Simulation summary

We ran optPBE-vdW on orthorhombic InNi₃RuSi₇ in Amm2 (middle pair) (remark: doubtful: it includes the strain energy of another functional's geometry) and found that its defect–defect interaction energy (negative if attractive) is -0.144 eV.
We ran MACE-MPA-0 (machine-learned potential) on hexagonal Fe₉Ge₈Re in P6̄2m (far pair) and found that its defect–defect interaction energy (negative if attractive) is 0.029 eV.
We ran PBEsol on triclinic Pt₁₆Si₉Zn₂ in P1 (close pair) (remark: doubtful: the reference from which the result counts may be unsound) and found that its defect–defect interaction energy (negative if attractive) is -0.073 eV.
We ran r²SCAN on Ti2Cu2Al11Ga in P1 (far pair) (remark: doubtful: the cells may differ in a second way, such as a distortion that only some of them made, so their differences needn't come from the stated change) and found that its defect–defect interaction energy (negative if attractive) is -0.081 eV.
When monoclinic C₃MoSi₃Ti₈ in Cm (middle pair) is calculated with optPBE-vdW (remark: doubtful: it includes the strain energy of another functional's geometry), the defect–defect interaction energy (negative if attractive) is -0.028 eV.
We ran PBEsol on triclinic PdPt₁₁Te₆ in P1 (far pair) (remark: doubtful: the cells may differ in a second way, such as a distortion that only some of them made, so their differences needn't come from the stated change) and found that its defect–defect interaction energy (negative if attractive) is -0.007 eV.
We ran HSE06 on tetragonal Al₁₀Hg₂NbTaTi₂ in P4mm (middle pair) (remark: doubtful: it includes the strain energy of another functional's geometry) and found that its defect–defect interaction energy (negative if attractive) is -0.575 eV.
When monoclinic Al₅As₂₅B₅Ga₁₃Si₂ in Cm (middle pair) is calculated with mBEEF (remark: doubtful: it includes the strain energy of another functional's geometry), the defect–defect interaction energy (negative if attractive) is 0.286 eV.